First-principles data

Task: estimate the hybrid DFT (HSE06) result for NbTaAl2 in Cmmm.
Answer: D(E) averaged from about 0.2 eV below to about 0.2 eV above EF 0.340 states/eV per atom and average electron speed at the Fermi level 6.284 10⁵ m/s

Q: What does optB88-vdW give for Al3PdZr2 in R-3m, No. 166 (under uniaxial strain of +3% in the [1-100] direction, other dimensions fixed)?
A: The D(E) averaged from about 0.2 eV below to about 0.2 eV above EF is 1.047 states/eV per atom, the strain energy per atom is 10.01 meV per atom and the uniaxial stress (tension positive) is 5.822 GPa.